DFT results

PBEsol predicts that the neutral point defect Sb_{Pd} in tetragonal LaPdNiSb2 (P4/nmm, #129) (30-atom simulation cell, with respect to the elemental phases) has a defect formation energy of 2.36 eV.
r2SCAN+D3(BJ)+SOC predicts that the neutral point defect Zn_{Ti} in tetragonal HfTiZnGa (I-4m2, #119) (32-atom simulation cell, with respect to the elemental phases) has a defect formation energy of 0.65 eV.
HSE06 predicts that the neutral point defect Cu_{i} in orthorhombic Rb2As3 (Fmmm, #69) (30-atom simulation cell, Rb-rich chemical potentials) (remark: doubtful: it includes the strain energy of another functional's geometry) has a defect formation energy of 1.41 eV.
MACE-MPA-0 (machine-learned potential) predicts that the neutral point defect V_{Te} (next to 6 Pb) in tetragonal Pb3SnSe2Te2 (P4mm, #99) (32-atom simulation cell, with respect to the elemental phases) (remark: doubtful: it includes the strain energy of another functional's geometry) has a defect formation energy of 1.41 eV.
rVV10 predicts that the neutral point defect V_{S} (site 6 of 6) in trigonal HfZrPtS6 (P3m1, #156) (36-atom simulation cell, with respect to the elemental phases) has a defect formation energy of 3.87 eV.
HSE06 gives the neutral point defect Se_{Pb} (site 1 of 4) in triclinic Pb8S4SeTe3 (P-1, #2) (32-atom simulation cell, with respect to the elemental phases) (remark: doubtful: it includes the strain energy of another functional's geometry) a defect formation energy of 2.11 eV.
PBEsol predicts that the neutral point defect V_{Mg} in monoclinic Ba3Mg2Al7 (C2/m, #12) (36-atom simulation cell, with respect to the elemental phases) (remark: doubtful) has a defect formation energy of 1.03 eV.
PET-OMAD-S (machine-learned potential) predicts that the neutral point defect Te_{i} in orthorhombic La3Bi2Te (Immm, #71) (30-atom simulation cell, with respect to the elemental phases) has a defect formation energy of 0.58 eV.
MS-PBEl gives a neutral In vacancy in SrInBi2 (P4/mmm) (32-atom cell, from the pure elements) (remark: doubtful: it includes the strain energy of another functional's geometry) a defect formation energy of 0.36 eV.
PET-MAD-S 1.6 (machine-learned potential) gives the neutral point defect V_{Zn} in hexagonal Zr2ZnN (P6_3/mmc, #194) (32-atom simulation cell, with respect to the elemental phases) a defect formation energy of 1.76 eV.
LDA predicts that a neutral Ag interstitial in CsAg3Br6 (P1) (30-atom cell, from the pure elements) (remark: doubtful: it includes the strain energy of another functional's geometry) has a defect formation energy of -0.52 eV.
MACE-MPA-0 (machine-learned potential) predicts that a neutral Si vacancy in Ag2CdSiSeTe3 (Cm) (32-atom cell, from the pure elements) has a defect formation energy of 2.04 eV.
LDA predicts that the neutral point defect Ru_{Co} (next to 8 Al, 4 Co and 2 Ru) in orthorhombic RuCoAl2 (Pmm2, #25) (24-atom simulation cell, with respect to the elemental phases) (remark: doubtful: it includes the strain energy of another functional's geometry) has a defect formation energy of -0.01 eV.
r2SCAN+D3(BJ)-ATM gives the neutral point defect V_{Si} in rhombohedral CaSiF6 (calcium fluosilicate) (R-3, #148) (32-atom simulation cell, with respect to the elemental phases) a defect formation energy of 20.72 eV.
r²SCAN predicts that the neutral point defect V_{Cu} in trigonal NiCuAl4 (P-3m1, #164) (24-atom simulation cell, with respect to the elemental phases) has a defect formation energy of 1.01 eV.
LDA gives a neutral K vacancy (site 2 of 2) in K2CaSnO4 (P2/m) (32-atom cell, from the pure elements) (remark: doubtful: it includes the strain energy of another functional's geometry) a defect formation energy of 4.19 eV.
LDA gives the neutral point defect V_{Cu} in orthorhombic CuBSSe (I2_12_12_1, #24) (32-atom simulation cell, with respect to the elemental phases) (remark: doubtful: it includes the strain energy of another functional's geometry) a defect formation energy of 0.63 eV.
HSE06 predicts that the neutral point defect V_{Bi} in orthorhombic Cs4Ag2PBi (Amm2, #38) (32-atom simulation cell, with respect to the elemental phases) (remark: doubtful: it includes the strain energy of another functional's geometry) has a defect formation energy of 3.21 eV.
HSE06 gives the neutral point defect N_{i} in tetragonal Hf4TiCN4 (I4/m, #87) (30-atom simulation cell, with respect to the elemental phases) (remark: doubtful: it includes the strain energy of another functional's geometry) a defect formation energy of 2.96 eV.
OFR2 gives the neutral point defect V_{C} (site 2 of 2) in orthorhombic Zr5C4N (Immm, #71) (30-atom simulation cell, with respect to the elemental phases) (remark: doubtful: it includes the strain energy of another functional's geometry) a defect formation energy of 1.57 eV.
r2SCAN+D3(BJ) gives the neutral point defect V_{Pd} (site 3 of 3) in orthorhombic Pd5Cu3 (Cmmm, #65) (32-atom simulation cell, Pd-rich chemical potentials) a defect formation energy of 1.51 eV.
N12 gives the neutral point defect V_{Cd} (site 6 of 6) in trigonal Cd6SSeTe4 (P3m1, #156) (36-atom simulation cell, with respect to the elemental phases) (remark: doubtful: it includes the strain energy of another functional's geometry) a defect formation energy of 2.96 eV.
BEEF-vdW predicts that a neutral N vacancy in K3CoN6O12 (Fm-3) (44-atom cell, from the pure elements) (remark: doubtful: it includes the strain energy of another functional's geometry) has a defect formation energy of 0.97 eV.
PBEsol gives the neutral point defect V_{C} (site 7 of 7) in monoclinic Ta4Nb2TiC7 (Cm, #8) (42-atom simulation cell, with respect to the elemental phases) a defect formation energy of 0.42 eV.